First-principles data

the gas-phase abstraction Rh(EtCp)(chd) + Br → Rh(cyclo[C(CH2CH2)CHCHCHCH])(chd) + HBr (chd: 1,3-cyclohexadiene) was studied in collision-limit rate theory on PW6B95-D3(BJ)//ωB97X-D3(BJ) (remark: not checked against measurements; no saddle was found, and the real rate may be far lower), where its log10 of an upper bound on the high-pressure-limit rate coefficient in cm³ molecule⁻¹ s⁻¹ at 100 °C equals -15.9, its log10 of an upper bound on the high-pressure-limit rate coefficient in cm³ molecule⁻¹ s⁻¹ at 200 °C equals -14.1, its log10 of an upper bound on the high-pressure-limit rate coefficient in cm³ molecule⁻¹ s⁻¹ at 300 °C equals -12.9 and its log10 of an upper bound on the high-pressure-limit rate coefficient in cm³ molecule⁻¹ s⁻¹ at 400 °C equals -12.1.

the oxidative addition reaction Ru(CO)3 + H2S → RuH(SH)(CO)3 in the gas phase was studied in collision theory for hard spheres 5 Å across (remark: not checked against measurements; no saddle was found, and the real rate may be far lower; may be far slower at low pressure), where its log10 of an upper bound on the high-pressure-limit rate coefficient in cm³ molecule⁻¹ s⁻¹ at 100 °C equals -9.4, its log10 of an upper bound on the high-pressure-limit rate coefficient in cm³ molecule⁻¹ s⁻¹ at 200 °C equals -9.3, its log10 of an upper bound on the high-pressure-limit rate coefficient in cm³ molecule⁻¹ s⁻¹ at 300 °C equals -9.3 and its log10 of an upper bound on the high-pressure-limit rate coefficient in cm³ molecule⁻¹ s⁻¹ at 400 °C equals -9.3.

Within collision-limit rate theory on r2SCAN-D4//ωB97X-D3(BJ), the gas-phase ligand exchange HfCl4 + Ga(CH3)3 → Hf(CH3)Cl3 + Ga(CH3)2Cl (remark: not checked against measurements; no saddle was found, and the real rate may be far lower) is found to have a log10 of an upper bound on the high-pressure-limit rate coefficient in cm³ molecule⁻¹ s⁻¹ at 100 °C of -13.4, a log10 of an upper bound on the high-pressure-limit rate coefficient in cm³ molecule⁻¹ s⁻¹ at 200 °C of -12.3, a log10 of an upper bound on the high-pressure-limit rate coefficient in cm³ molecule⁻¹ s⁻¹ at 300 °C of -11.5 and a log10 of an upper bound on the high-pressure-limit rate coefficient in cm³ molecule⁻¹ s⁻¹ at 400 °C of -11.0.

the gas-phase protolysis Cu(hfac)(vtms) + CH3OH → Cu(CH3O)(vtms) + Hhfac (Hhfac: hexafluoroacetylacetone (enol), hfac: hexafluoroacetylacetonate, vtms: vinyltrimethylsilane, SiC5H12) was studied in collision-limit rate theory on PW6B95-D3(BJ)//ωB97X-D3(BJ) (remark: the same calculation in ωB97M-V missed its lab check on rates; no saddle was found, and the real rate may be far lower), where its log10 of an upper bound on the high-pressure-limit rate coefficient in cm³ molecule⁻¹ s⁻¹ at 100 °C equals -27.5, its log10 of an upper bound on the high-pressure-limit rate coefficient in cm³ molecule⁻¹ s⁻¹ at 200 °C equals -23.3, its log10 of an upper bound on the high-pressure-limit rate coefficient in cm³ molecule⁻¹ s⁻¹ at 300 °C equals -20.6 and its log10 of an upper bound on the high-pressure-limit rate coefficient in cm³ molecule⁻¹ s⁻¹ at 400 °C equals -18.7.

the exchange reaction Hf(CH3)3F(g) + Al(CH3)3(g) → Hf(CH3)4(g) + Al(CH3)2F(g) was studied in collision-limit rate theory on PBE0-D3(BJ)//ωB97X-D3(BJ) (remark: not checked against measurements; no saddle was found, and the real rate may be far lower), where its log10 of an upper bound on the high-pressure-limit rate coefficient in cm³ molecule⁻¹ s⁻¹ at 100 °C equals -15.3, its log10 of an upper bound on the high-pressure-limit rate coefficient in cm³ molecule⁻¹ s⁻¹ at 200 °C equals -14.1, its log10 of an upper bound on the high-pressure-limit rate coefficient in cm³ molecule⁻¹ s⁻¹ at 300 °C equals -13.2 and its log10 of an upper bound on the high-pressure-limit rate coefficient in cm³ molecule⁻¹ s⁻¹ at 400 °C equals -12.6.

the gas-phase ligand exchange RuHCl(CO)3 + BH3 → RuH2(CO)3 + BH2Cl was studied in collision-limit rate theory on ωB97M-V//ωB97X-D3(BJ) (remark: not checked against measurements; no saddle was found, and the real rate may be far lower; the pair may be trapped as a complex), where its log10 of an upper bound on the high-pressure-limit rate coefficient in cm³ molecule⁻¹ s⁻¹ at 100 °C equals -9.2, its log10 of an upper bound on the high-pressure-limit rate coefficient in cm³ molecule⁻¹ s⁻¹ at 200 °C equals -9.2, its log10 of an upper bound on the high-pressure-limit rate coefficient in cm³ molecule⁻¹ s⁻¹ at 300 °C equals -9.1 and its log10 of an upper bound on the high-pressure-limit rate coefficient in cm³ molecule⁻¹ s⁻¹ at 400 °C equals -9.1.

Within collision-limit rate theory on r2SCAN-D4//ωB97X-D3(BJ), the gas-phase protolysis AlF3 + CH3CH2OH → Al(CH3CH2O)F2 + HF (remark: the same calculation in ωB97M-V missed its lab check on rates; no saddle was found, and the real rate may be far lower; the pair may be trapped as a complex) is found to have a log10 of an upper bound on the high-pressure-limit rate coefficient in cm³ molecule⁻¹ s⁻¹ at 100 °C of -15.3, a log10 of an upper bound on the high-pressure-limit rate coefficient in cm³ molecule⁻¹ s⁻¹ at 200 °C of -14.1, a log10 of an upper bound on the high-pressure-limit rate coefficient in cm³ molecule⁻¹ s⁻¹ at 300 °C of -13.3 and a log10 of an upper bound on the high-pressure-limit rate coefficient in cm³ molecule⁻¹ s⁻¹ at 400 °C of -12.7.

Within collision theory for hard spheres 5 Å across, gas-phase Al(N(CH3)2)3 + F -> Al(CH3NCH2)(N(CH3)2)2 + HF (remark: not checked against measurements; no saddle was found, and the real rate may be far lower; the pair may be trapped as a complex) is found to have a log10 of an upper bound on the high-pressure-limit rate coefficient in cm³ molecule⁻¹ s⁻¹ at 100 °C of -9.3, a log10 of an upper bound on the high-pressure-limit rate coefficient in cm³ molecule⁻¹ s⁻¹ at 200 °C of -9.2, a log10 of an upper bound on the high-pressure-limit rate coefficient in cm³ molecule⁻¹ s⁻¹ at 300 °C of -9.2 and a log10 of an upper bound on the high-pressure-limit rate coefficient in cm³ molecule⁻¹ s⁻¹ at 400 °C of -9.1.

Within collision-limit rate theory on r2SCAN-D4//ωB97X-D3(BJ), the protolytic cleavage of a ligand from ScBr3 by CH3CH(CH3)OH yielding Sc(CH3CH(CH3)O)Br2 and HBr in the gas phase (remark: the same calculation in ωB97M-V missed its lab check on rates; no saddle was found, and the real rate may be far lower; the pair may be trapped as a complex) is found to have a log10 of an upper bound on the high-pressure-limit rate coefficient in cm³ molecule⁻¹ s⁻¹ at 100 °C of -11.0, a log10 of an upper bound on the high-pressure-limit rate coefficient in cm³ molecule⁻¹ s⁻¹ at 200 °C of -10.8, a log10 of an upper bound on the high-pressure-limit rate coefficient in cm³ molecule⁻¹ s⁻¹ at 300 °C of -10.7 and a log10 of an upper bound on the high-pressure-limit rate coefficient in cm³ molecule⁻¹ s⁻¹ at 400 °C of -10.6.

Within collision-limit rate theory on PBE0-D3(BJ)//ωB97X-D3(BJ), the gas-phase reaction NiCl2 + H2O2 → Ni(OOH)Cl + HCl (remark: the same calculation in ωB97M-V missed its lab check on rates; no saddle was found, and the real rate may be far lower) is found to have a log10 of an upper bound on the high-pressure-limit rate coefficient in cm³ molecule⁻¹ s⁻¹ at 100 °C of -15.3, a log10 of an upper bound on the high-pressure-limit rate coefficient in cm³ molecule⁻¹ s⁻¹ at 200 °C of -13.9, a log10 of an upper bound on the high-pressure-limit rate coefficient in cm³ molecule⁻¹ s⁻¹ at 300 °C of -13.0 and a log10 of an upper bound on the high-pressure-limit rate coefficient in cm³ molecule⁻¹ s⁻¹ at 400 °C of -12.3.

Within collision-limit rate theory on PBE0-D3(BJ)//ωB97X-D3(BJ), the gas-phase reaction HfI4 + HCOOH → Hf(HCOO)I3 + HI (remark: the same calculation in ωB97M-V missed its lab check on rates; no saddle was found, and the real rate may be far lower; a second search found a slower path, over a saddle) is found to have a log10 of an upper bound on the high-pressure-limit rate coefficient in cm³ molecule⁻¹ s⁻¹ at 100 °C of -9.8, a log10 of an upper bound on the high-pressure-limit rate coefficient in cm³ molecule⁻¹ s⁻¹ at 200 °C of -9.7, a log10 of an upper bound on the high-pressure-limit rate coefficient in cm³ molecule⁻¹ s⁻¹ at 300 °C of -9.7 and a log10 of an upper bound on the high-pressure-limit rate coefficient in cm³ molecule⁻¹ s⁻¹ at 400 °C of -9.7.

Within collision-limit rate theory on PBE0-D3(BJ)//ωB97X-D3(BJ), the gas-phase reaction Sn(NH2)2Cl2 + NH3 → Sn(NH2)3Cl + HCl (remark: the same calculation in ωB97M-V missed its lab check on rates; no saddle was found, and the real rate may be far lower) is found to have a log10 of an upper bound on the high-pressure-limit rate coefficient in cm³ molecule⁻¹ s⁻¹ at 100 °C of -21.3, a log10 of an upper bound on the high-pressure-limit rate coefficient in cm³ molecule⁻¹ s⁻¹ at 200 °C of -18.8, a log10 of an upper bound on the high-pressure-limit rate coefficient in cm³ molecule⁻¹ s⁻¹ at 300 °C of -17.1 and a log10 of an upper bound on the high-pressure-limit rate coefficient in cm³ molecule⁻¹ s⁻¹ at 400 °C of -15.9.

the gas-phase protolysis YCl3 + H2O2 → Y(OOH)Cl2 + HCl was studied in collision-limit rate theory on CCSD(T)//ωB97X-D3(BJ) (remark: the same calculation in ωB97M-V missed its lab check on rates; no saddle was found, and the real rate may be far lower), where its log10 of an upper bound on the high-pressure-limit rate coefficient in cm³ molecule⁻¹ s⁻¹ at 100 °C equals -9.7, its log10 of an upper bound on the high-pressure-limit rate coefficient in cm³ molecule⁻¹ s⁻¹ at 200 °C equals -9.7, its log10 of an upper bound on the high-pressure-limit rate coefficient in cm³ molecule⁻¹ s⁻¹ at 300 °C equals -9.6 and its log10 of an upper bound on the high-pressure-limit rate coefficient in cm³ molecule⁻¹ s⁻¹ at 400 °C equals -9.6.

Within collision-limit rate theory on ωB97M-V//ωB97X-D3(BJ), the gas-phase ligand exchange Sn(C2H5)Cl + Zn(C2H5)2 → Sn(C2H5)2 + Zn(C2H5)Cl (remark: not checked against measurements; no saddle was found, and the real rate may be far lower) is found to have a log10 of an upper bound on the high-pressure-limit rate coefficient in cm³ molecule⁻¹ s⁻¹ at 100 °C of -10.2, a log10 of an upper bound on the high-pressure-limit rate coefficient in cm³ molecule⁻¹ s⁻¹ at 200 °C of -10.2, a log10 of an upper bound on the high-pressure-limit rate coefficient in cm³ molecule⁻¹ s⁻¹ at 300 °C of -10.2 and a log10 of an upper bound on the high-pressure-limit rate coefficient in cm³ molecule⁻¹ s⁻¹ at 400 °C of -10.2.

the exchange reaction SnHCl(g) + BH3(g) → SnH2(g) + BH2Cl(g) was studied in collision-limit rate theory on PBE0-D3(BJ)//ωB97X-D3(BJ) (remark: not checked against measurements; no saddle was found, and the real rate may be far lower; the pair may be trapped as a complex), where its log10 of an upper bound on the high-pressure-limit rate coefficient in cm³ molecule⁻¹ s⁻¹ at 100 °C equals -14.1, its log10 of an upper bound on the high-pressure-limit rate coefficient in cm³ molecule⁻¹ s⁻¹ at 200 °C equals -13.0, its log10 of an upper bound on the high-pressure-limit rate coefficient in cm³ molecule⁻¹ s⁻¹ at 300 °C equals -12.3 and its log10 of an upper bound on the high-pressure-limit rate coefficient in cm³ molecule⁻¹ s⁻¹ at 400 °C equals -11.9.

the exchange reaction Sc(C2H5)2Br(g) + Zn(C2H5)2(g) → Sc(C2H5)3(g) + Zn(C2H5)Br(g) was studied in collision-limit rate theory on ωB97M-V//ωB97X-D3(BJ) (remark: not checked against measurements; no saddle was found, and the real rate may be far lower), where its log10 of an upper bound on the high-pressure-limit rate coefficient in cm³ molecule⁻¹ s⁻¹ at 100 °C equals -19.1, its log10 of an upper bound on the high-pressure-limit rate coefficient in cm³ molecule⁻¹ s⁻¹ at 200 °C equals -17.0, its log10 of an upper bound on the high-pressure-limit rate coefficient in cm³ molecule⁻¹ s⁻¹ at 300 °C equals -15.6 and its log10 of an upper bound on the high-pressure-limit rate coefficient in cm³ molecule⁻¹ s⁻¹ at 400 °C equals -14.6.

the gas-phase reaction of WOF4 with CH3C(O)OH giving WO(CH3C(O)O)F3 and HF was studied in collision-limit rate theory on PBE0-D3(BJ)//ωB97X-D3(BJ) (remark: the same calculation in ωB97M-V missed its lab check on rates; no saddle was found, and the real rate may be far lower; a second search found a slower path, over a saddle), where its log10 of an upper bound on the high-pressure-limit rate coefficient in cm³ molecule⁻¹ s⁻¹ at 100 °C equals -11.5, its log10 of an upper bound on the high-pressure-limit rate coefficient in cm³ molecule⁻¹ s⁻¹ at 200 °C equals -11.3, its log10 of an upper bound on the high-pressure-limit rate coefficient in cm³ molecule⁻¹ s⁻¹ at 300 °C equals -11.1 and its log10 of an upper bound on the high-pressure-limit rate coefficient in cm³ molecule⁻¹ s⁻¹ at 400 °C equals -11.0.

the gas-phase reaction Rh(OH)Cl2 + H2O → Rh(OH)2Cl + HCl was studied in collision-limit rate theory on ωB97M-V//ωB97X-D3(BJ) (remark: this method missed its lab check on rates; no saddle was found, and the real rate may be far lower; a ground state's spin is unsure), where its log10 of an upper bound on the high-pressure-limit rate coefficient in cm³ molecule⁻¹ s⁻¹ at 100 °C equals -15.5, its log10 of an upper bound on the high-pressure-limit rate coefficient in cm³ molecule⁻¹ s⁻¹ at 200 °C equals -14.3, its log10 of an upper bound on the high-pressure-limit rate coefficient in cm³ molecule⁻¹ s⁻¹ at 300 °C equals -13.4 and its log10 of an upper bound on the high-pressure-limit rate coefficient in cm³ molecule⁻¹ s⁻¹ at 400 °C equals -12.8.

the gas-phase protolysis Sc(CH3O)Br2 + CH3OH → Sc(CH3O)2Br + HBr was studied in collision-limit rate theory on CCSD(T)//ωB97X-D3(BJ) (remark: the same calculation in ωB97M-V missed its lab check on rates; no saddle was found, and the real rate may be far lower; the pair may be trapped as a complex), where its log10 of an upper bound on the high-pressure-limit rate coefficient in cm³ molecule⁻¹ s⁻¹ at 100 °C equals -14.0, its log10 of an upper bound on the high-pressure-limit rate coefficient in cm³ molecule⁻¹ s⁻¹ at 200 °C equals -13.1, its log10 of an upper bound on the high-pressure-limit rate coefficient in cm³ molecule⁻¹ s⁻¹ at 300 °C equals -12.6 and its log10 of an upper bound on the high-pressure-limit rate coefficient in cm³ molecule⁻¹ s⁻¹ at 400 °C equals -12.2.

Within collision-limit rate theory on r2SCAN-D4//ωB97X-D3(BJ), the gas-phase protolysis Zr(NH2)2F2 + NH3 → Zr(NH2)3F + HF (remark: the same calculation in ωB97M-V missed its lab check on rates; no saddle was found, and the real rate may be far lower) is found to have a log10 of an upper bound on the high-pressure-limit rate coefficient in cm³ molecule⁻¹ s⁻¹ at 100 °C of -26.7, a log10 of an upper bound on the high-pressure-limit rate coefficient in cm³ molecule⁻¹ s⁻¹ at 200 °C of -23.0, a log10 of an upper bound on the high-pressure-limit rate coefficient in cm³ molecule⁻¹ s⁻¹ at 300 °C of -20.6 and a log10 of an upper bound on the high-pressure-limit rate coefficient in cm³ molecule⁻¹ s⁻¹ at 400 °C of -18.9.

Within collision-limit rate theory on r2SCAN-D4//ωB97X-D3(BJ), the exchange reaction Hf(CH3)F3(g) + Al(CH3)3(g) → Hf(CH3)2F2(g) + Al(CH3)2F(g) (remark: not checked against measurements; no saddle was found, and the real rate may be far lower; the pair may be trapped as a complex) is found to have a log10 of an upper bound on the high-pressure-limit rate coefficient in cm³ molecule⁻¹ s⁻¹ at 100 °C of -12.2, a log10 of an upper bound on the high-pressure-limit rate coefficient in cm³ molecule⁻¹ s⁻¹ at 200 °C of -11.4, a log10 of an upper bound on the high-pressure-limit rate coefficient in cm³ molecule⁻¹ s⁻¹ at 300 °C of -10.9 and a log10 of an upper bound on the high-pressure-limit rate coefficient in cm³ molecule⁻¹ s⁻¹ at 400 °C of -10.5.

the exchange reaction NbHCl4(g) + BH3(g) → NbH2Cl3(g) + BH2Cl(g) was studied in collision-limit rate theory on PW6B95-D3(BJ)//ωB97X-D3(BJ) (remark: not checked against measurements; no saddle was found, and the real rate may be far lower), where its log10 of an upper bound on the high-pressure-limit rate coefficient in cm³ molecule⁻¹ s⁻¹ at 100 °C equals -12.5, its log10 of an upper bound on the high-pressure-limit rate coefficient in cm³ molecule⁻¹ s⁻¹ at 200 °C equals -11.5, its log10 of an upper bound on the high-pressure-limit rate coefficient in cm³ molecule⁻¹ s⁻¹ at 300 °C equals -10.9 and its log10 of an upper bound on the high-pressure-limit rate coefficient in cm³ molecule⁻¹ s⁻¹ at 400 °C equals -10.4.

Within collision-limit rate theory on CCSD(T)//ωB97X-D3(BJ), the gas-phase protolysis In(OH)Cl2 + H2O → In(OH)2Cl + HCl (remark: the same calculation in ωB97M-V missed its lab check on rates; no saddle was found, and the real rate may be far lower) is found to have a log10 of an upper bound on the high-pressure-limit rate coefficient in cm³ molecule⁻¹ s⁻¹ at 100 °C of -20.7, a log10 of an upper bound on the high-pressure-limit rate coefficient in cm³ molecule⁻¹ s⁻¹ at 200 °C of -18.3, a log10 of an upper bound on the high-pressure-limit rate coefficient in cm³ molecule⁻¹ s⁻¹ at 300 °C of -16.8 and a log10 of an upper bound on the high-pressure-limit rate coefficient in cm³ molecule⁻¹ s⁻¹ at 400 °C of -15.7.

the exchange reaction HfHF3(g) + BH3(g) → HfH2F2(g) + BH2F(g) was studied in collision-limit rate theory on PBE0-D3(BJ)//ωB97X-D3(BJ) (remark: not checked against measurements; no saddle was found, and the real rate may be far lower; the pair may be trapped as a complex), where its log10 of an upper bound on the high-pressure-limit rate coefficient in cm³ molecule⁻¹ s⁻¹ at 100 °C equals -19.6, its log10 of an upper bound on the high-pressure-limit rate coefficient in cm³ molecule⁻¹ s⁻¹ at 200 °C equals -17.3, its log10 of an upper bound on the high-pressure-limit rate coefficient in cm³ molecule⁻¹ s⁻¹ at 300 °C equals -15.7 and its log10 of an upper bound on the high-pressure-limit rate coefficient in cm³ molecule⁻¹ s⁻¹ at 400 °C equals -14.6.

Within collision-limit rate theory on PW6B95-D3(BJ)//ωB97X-D3(BJ), the gas-phase reaction Sc(OH)2Br + H2O → Sc(OH)3 + HBr (remark: the same calculation in ωB97M-V missed its lab check on rates; no saddle was found, and the real rate may be far lower; a structure keeps a stray imaginary mode) is found to have a log10 of an upper bound on the high-pressure-limit rate coefficient in cm³ molecule⁻¹ s⁻¹ at 100 °C of -17.1, a log10 of an upper bound on the high-pressure-limit rate coefficient in cm³ molecule⁻¹ s⁻¹ at 200 °C of -15.4, a log10 of an upper bound on the high-pressure-limit rate coefficient in cm³ molecule⁻¹ s⁻¹ at 300 °C of -14.3 and a log10 of an upper bound on the high-pressure-limit rate coefficient in cm³ molecule⁻¹ s⁻¹ at 400 °C of -13.5.

the exchange reaction ZrH3Cl(g) + SiH4(g) → ZrH4(g) + SiH3Cl(g) was studied in collision-limit rate theory on ωB97M-V//ωB97X-D3(BJ) (remark: not checked against measurements; no saddle was found, and the real rate may be far lower), where its log10 of an upper bound on the high-pressure-limit rate coefficient in cm³ molecule⁻¹ s⁻¹ at 100 °C equals -28.4, its log10 of an upper bound on the high-pressure-limit rate coefficient in cm³ molecule⁻¹ s⁻¹ at 200 °C equals -24.4, its log10 of an upper bound on the high-pressure-limit rate coefficient in cm³ molecule⁻¹ s⁻¹ at 300 °C equals -21.7 and its log10 of an upper bound on the high-pressure-limit rate coefficient in cm³ molecule⁻¹ s⁻¹ at 400 °C equals -19.9.

Within collision-limit rate theory on PW6B95-D3(BJ)//ωB97X-D3(BJ), the gas-phase protolysis Hf(NH2)F3 + NH3 → Hf(NH2)2F2 + HF (remark: the same calculation in ωB97M-V missed its lab check on rates; no saddle was found, and the real rate may be far lower) is found to have a log10 of an upper bound on the high-pressure-limit rate coefficient in cm³ molecule⁻¹ s⁻¹ at 100 °C of -25.2, a log10 of an upper bound on the high-pressure-limit rate coefficient in cm³ molecule⁻¹ s⁻¹ at 200 °C of -21.8, a log10 of an upper bound on the high-pressure-limit rate coefficient in cm³ molecule⁻¹ s⁻¹ at 300 °C of -19.5 and a log10 of an upper bound on the high-pressure-limit rate coefficient in cm³ molecule⁻¹ s⁻¹ at 400 °C of -17.9.

the gas-phase reaction ScHBr2 + H2 → ScH2Br + HBr was studied in collision-limit rate theory on PW6B95-D3(BJ)//ωB97X-D3(BJ) (remark: the same calculation in ωB97M-V missed its lab check on rates; no saddle was found, and the real rate may be far lower), where its log10 of an upper bound on the high-pressure-limit rate coefficient in cm³ molecule⁻¹ s⁻¹ at 100 °C equals -39.1, its log10 of an upper bound on the high-pressure-limit rate coefficient in cm³ molecule⁻¹ s⁻¹ at 200 °C equals -32.5, its log10 of an upper bound on the high-pressure-limit rate coefficient in cm³ molecule⁻¹ s⁻¹ at 300 °C equals -28.2 and its log10 of an upper bound on the high-pressure-limit rate coefficient in cm³ molecule⁻¹ s⁻¹ at 400 °C equals -25.2.

the gas-phase ligand exchange Hf(CH3)3Cl + Al(CH3)3 → Hf(CH3)4 + Al(CH3)2Cl was studied in collision-limit rate theory on PW6B95-D3(BJ)//ωB97X-D3(BJ) (remark: not checked against measurements; no saddle was found, and the real rate may be far lower), where its log10 of an upper bound on the high-pressure-limit rate coefficient in cm³ molecule⁻¹ s⁻¹ at 100 °C equals -15.7, its log10 of an upper bound on the high-pressure-limit rate coefficient in cm³ molecule⁻¹ s⁻¹ at 200 °C equals -14.3, its log10 of an upper bound on the high-pressure-limit rate coefficient in cm³ molecule⁻¹ s⁻¹ at 300 °C equals -13.4 and its log10 of an upper bound on the high-pressure-limit rate coefficient in cm³ molecule⁻¹ s⁻¹ at 400 °C equals -12.8.

Within collision theory for hard spheres 5 Å across, the gas-phase oxidative addition Ru(PhEt) + PH3 → RuH(PhEt)(PH2) (PhEt: ethylbenzene) (remark: not checked against measurements; no saddle was found, and the real rate may be far lower; one step's saddle wasn't found in DFT; needs a change of spin, so may be far slower; may be far slower at low pressure) is found to have an upper limit on log10 of the high-pressure limiting rate coefficient in cm³ molecule⁻¹ s⁻¹ for the triplet channel at 100 °C of -9.4, an upper limit on log10 of the high-pressure limiting rate coefficient in cm³ molecule⁻¹ s⁻¹ for the triplet channel at 200 °C of -9.3, an upper limit on log10 of the high-pressure limiting rate coefficient in cm³ molecule⁻¹ s⁻¹ for the triplet channel at 300 °C of -9.3 and an upper limit on log10 of the high-pressure limiting rate coefficient in cm³ molecule⁻¹ s⁻¹ for the triplet channel at 400 °C of -9.3.

Within collision-limit rate theory on CCSD(T)//ωB97X-D3(BJ), the gas-phase protolysis MoH3Cl2 + H2 → MoH4Cl + HCl (remark: the same calculation in ωB97M-V missed its lab check on rates; no saddle was found, and the real rate may be far lower) is found to have a log10 of an upper bound on the high-pressure-limit rate coefficient in cm³ molecule⁻¹ s⁻¹ at 100 °C of -28.5, a log10 of an upper bound on the high-pressure-limit rate coefficient in cm³ molecule⁻¹ s⁻¹ at 200 °C of -24.1, a log10 of an upper bound on the high-pressure-limit rate coefficient in cm³ molecule⁻¹ s⁻¹ at 300 °C of -21.3 and a log10 of an upper bound on the high-pressure-limit rate coefficient in cm³ molecule⁻¹ s⁻¹ at 400 °C of -19.3.

the gas-phase Cl/N(CH3)2 exchange between PtCl2(CO)2 and Al(N(CH3)2)3 yielding Pt(N(CH3)2)Cl(CO)2 and Al(N(CH3)2)2Cl was studied in collision-limit rate theory on r2SCAN-D4//ωB97X-D3(BJ) (remark: not checked against measurements; no saddle was found, and the real rate may be far lower; one step's saddle wasn't found in DFT; the pair may be trapped as a complex), where its log10 of an upper bound on the high-pressure-limit rate coefficient in cm³ molecule⁻¹ s⁻¹ at 100 °C equals -9.7, its log10 of an upper bound on the high-pressure-limit rate coefficient in cm³ molecule⁻¹ s⁻¹ at 200 °C equals -9.7, its log10 of an upper bound on the high-pressure-limit rate coefficient in cm³ molecule⁻¹ s⁻¹ at 300 °C equals -9.6 and its log10 of an upper bound on the high-pressure-limit rate coefficient in cm³ molecule⁻¹ s⁻¹ at 400 °C equals -9.6.